First-principles data

compound & method & remark & result \\
\hline
amorphous ITZO (Zn:In:Sn = 60:20:20) & r²SCAN & a learned potential made the glass & static dielectric constant ε_0 14.4 \\
nickel-zirconium glass (65 at.% Ni and 35 at.% Zr) & r²SCAN & a learned potential made the glass & ρ 8.040 g/cm³; average coordination number Z 11.9; average bond length d_avg 2.724 Å; E_form -0.338 eV/atom \\
amorphous Hf44Zr32Al16Ta8 oxide & r²SCAN & a learned potential made the glass & static dielectric constant ε_0 18.6 \\
amorphous Zn/Al-doped In₂O₃ (12 cation % Zn and 7 cation % Al) & r2SCAN with HSE06's shift & a learned potential made the glass & refractive index at a wavelength of 633 nm 2.126 \\
amorphous Zr-Nb-O (cation ratio Zr:Nb = 69:31) & r2SCAN+rVV10 & a learned potential made the glass & ρ 5.306 g/cm³; Young's modulus 116 GPa; average cation coordination number 6.40; average bond length d_avg 2.092 Å; E_form -3.39 eV/atom \\
amorphous ITZO (Sn:Zn:In = 40:36:24) & r2SCAN+rVV10 & a learned potential made the glass & ρ 6.449 g/cm³; Young's modulus 113 GPa; average cation coordination number 5.35; average bond length d_avg 2.075 Å; E_form -1.71 eV/atom \\
amorphous Si-Zn-O (cation ratio Si:Zn = 60:40) & r2SCAN+rVV10 & a learned potential made the glass & ρ 3.231 g/cm³; Young's modulus 67.7 GPa; average cation coordination number 4.03; average bond length d_avg 1.768 Å; E_form -2.52 eV/atom \\
amorphous Si81Ba19 oxynitride with 77% N & r2SCAN with HSE06's shift & a learned potential made the glass & calculated optical band gap (Tauc) 4.31 eV; refractive index at a wavelength of 633 nm 1.944 \\
amorphous Sb30Si18Ge10Te42 & r2SCAN with HSE06's shift & a learned potential made the glass & refractive index at a wavelength of 1550 nm 4.566 \\
amorphous germanium-tellurium-selenium (28 at.% Ge, 60 at.% Te and 12 at.% Se) & r2SCAN with HSE06's shift & a learned potential made the glass; this method failed a lab check: Tauc gap, between like materials & calculated optical band gap (Tauc) 0.673 eV \\
amorphous Al-B-Si-O (cation ratio Al:B:Si = 73:22:5) & r2SCAN+rVV10 & a learned potential made the glass & ρ 2.940 g/cm³; Young's modulus 136 GPa; average cation coordination number 4.30; average bond length d_avg 1.737 Å; E_form -3.04 eV/atom \\
amorphous germanium-arsenic-selenium (24 at.% Ge, 37 at.% As and 39 at.% Se) & r2SCAN with HSE06's shift & a learned potential made the glass & refractive index at a wavelength of 1550 nm 3.184 \\
amorphous Zn-Mg-Al-Sn-O (cation ratio Zn:Mg:Al:Sn = 42:30:18:10) & r2SCAN with HSE06's shift & a learned potential made the glass & refractive index at a wavelength of 633 nm 1.850 \\
amorphous germanium-tellurium-selenium (32 at.% Ge, 56 at.% Te and 12 at.% Se) & r²SCAN & a learned potential made the glass & static dielectric constant ε_0 20.6 \\
amorphous Si/Hf-doped Ta₂O₅ (13 cation % Si and 8 cation % Hf) & r2SCAN+rVV10 & a learned potential made the glass & ρ 6.742 g/cm³; Young's modulus 85.4 GPa; average cation coordination number 5.36; average bond length d_avg 1.923 Å; E_form -3.05 eV/atom \\
amorphous germanium-arsenic-tellurium-selenium (6 at.% Ge, 10 at.% As, 76 at.% Te and 8 at.% Se) & r2SCAN+rVV10 & a learned potential made the glass & ρ 5.462 g/cm³; Young's modulus 19.2 GPa; average coordination number Z 2.38; average bond length d_avg 2.723 Å; E_form 0.0892 eV/atom \\
amorphous germanium-sulfur (22 at.% Ge and 78 at.% S) & HSE & a learned potential made the glass & calculated energy gap excluding band tails 3.34 eV \\
amorphous arsenic-selenium (44 at.% As and 56 at.% Se) & HSE & a learned potential made the glass & calculated energy gap excluding band tails 2.18 eV \\
amorphous Sc-doped Ta₂O₅ (12 cation % Sc) & r²SCAN & a learned potential made the glass & static dielectric constant ε_0 18.0 \\
amorphous Hf42Al29Zr20La9 oxynitride with 5% N & r2SCAN with HSE06's shift & a learned potential made the glass & calculated optical band gap (Tauc) 4.71 eV; refractive index at a wavelength of 633 nm 2.041 \\
amorphous Si46H28C18N8 at 2.464 g/cm³ & r²SCAN & a learned potential made the glass & static dielectric constant ε_0 11.9 \\
amorphous germanium-silicon-arsenic-sulfur (7 at.% Ge, 12 at.% Si, 18 at.% As and 63 at.% S) & r2SCAN+D3 & a learned potential made the glass & E_form -0.325 eV/atom \\
amorphous (Zr₀.₅₈Si₀.₂₃Ti₀.₁₉)O₂ & r2SCAN+rVV10 & a learned potential made the glass & ρ 4.441 g/cm³; Young's modulus 120 GPa; average cation coordination number 5.67; average bond length d_avg 2.014 Å; E_form -3.41 eV/atom \\
amorphous Sn-In-Si-O (cation ratio Sn:In:Si = 56:34:10) & r2SCAN+rVV10 & a learned potential made the glass & ρ 6.336 g/cm³; Young's modulus 121 GPa; average cation coordination number 5.72; average bond length d_avg 2.074 Å; E_form -1.89 eV/atom \\
amorphous As24Sb23Ge11.5Se30.3Te11.2 & HSE & a learned potential made the glass & calculated energy gap excluding band tails 1.63 eV \\
amorphous Hf76Y19La5 oxide & r²SCAN & a learned potential made the glass & static dielectric constant ε_0 19.3 \\
amorphous La₂₅.₂Hf₉.₇Sc₇.₁O₃₈.₃N₁₉.₇ & r2SCAN+rVV10 & a learned potential made the glass & ρ 6.615 g/cm³; Young's modulus 90.8 GPa; average cation coordination number 5.71; average bond length d_avg 2.343 Å; E_form -2.95 eV/atom \\
amorphous Sn-Zn-Ga-O (cation ratio Sn:Zn:Ga = 58:28:14) & r²SCAN & a learned potential made the glass & static dielectric constant ε_0 13.1 \\
amorphous Hf-Al-Si-Ta-O (cation ratio Hf:Al:Si:Ta = 51:23:21:5) & r2SCAN+rVV10 & a learned potential made the glass & ρ 6.611 g/cm³; Young's modulus 129 GPa; average cation coordination number 5.38; average bond length d_avg 1.967 Å; E_form -3.39 eV/atom \\
amorphous Sn75Ga16In9 oxide & r2SCAN+rVV10 & a learned potential made the glass & ρ 6.230 g/cm³; Young's modulus 118 GPa; average cation coordination number 5.66; average bond length d_avg 2.053 Å; E_form -1.76 eV/atom \\
amorphous Si₂₃.₈B₁₀.₄Ca₄.₂O₄₉.₉N₁₁.₇ & r2SCAN+rVV10 & a learned potential made the glass & ρ 2.338 g/cm³; Young's modulus 69.6 GPa; average cation coordination number 3.92; average bond length d_avg 1.729 Å; E_form -2.50 eV/atom \\
amorphous germanium-antimony-tellurium-sulfur (48 at.% Ge, 18 at.% Sb, 21 at.% Te and 13 at.% S) & r2SCAN with HSE06's shift & a learned potential made the glass & refractive index at a wavelength of 1550 nm 4.663 \\